Within DFT-LDA, BeHg<sub>4</sub>STe<sub>4</sub> [Imm2] (remark: doubtful: it includes the strain energy of another functional's geometry) is found to have an energy of formation of -0.2 eV per atom. GaInS<sub>2</sub> [R3m] was studied in GGA-PBEsol (remark: doubtful: it relaxed to a cell whose proportions differ from the given one's by over 8%), where its energy of formation equals -0.5 eV per atom. Ba3MoO6 [C2/m] was studied in GGA-PBEsol, where its energy of formation equals -2.6 eV per atom. In<sub>3</sub>Ga<sub>2</sub>B<sub>2</sub>P<sub>7</sub> [R3m] was studied in HSE, where its energy of formation equals -0.1 eV per atom. Within GGA-PBEsol, HfRhPt [P6<sub>3</sub>/mmc] is found to have an energy of formation of -0.9 eV per atom. Within HSE, CsLuS<sub>2</sub>O<sub>8</sub> [P-3m1] is found to have an energy of formation of -2.3 eV per atom. Within MS-B86bl, Hf4Si3Ge [Pmm2] is found to have an energy of formation of -0.4 eV per atom. Within r²SCAN, TaRhNiCu [I-4m2] is found to have an energy of formation of -0.4 eV per atom. WSn<sub>3</sub>S<sub>5</sub>Se<sub>3</sub> [Pm] was studied in HSE (remark: doubtful: it includes the strain energy of another functional's geometry), where its energy of formation equals -0.3 eV per atom. Within PET-OMat-S (machine-learned potential), Ti<sub>2</sub>Ge [I4/mcm] is found to have an energy of formation of -0.6 eV per atom. Sc<sub>3</sub>Zr [P-6m2] was studied in GGA-PBEsol, where its energy of formation equals 0.0 eV per atom. Cd3ZnSe4 [R3m] was studied in AM05, where its energy of formation equals -0.6 eV per atom. Within r²SCAN, La<sub>2</sub>Zn<sub>3</sub> [P-3m1] is found to have an energy of formation of -0.2 eV per atom. Within HSE, K2PbI4 [C2/m] is found to have an energy of formation of -1.3 eV per atom. Within DFT-LDA, Ba<sub>2</sub>PtCu [Amm2] is found to have an energy of formation of -0.4 eV per atom. CaCdHf<sub>2</sub>O<sub>6</sub> [Imm2] was studied in MACE-MPA-0 (machine-learned potential), where its energy of formation equals -3.1 eV per atom.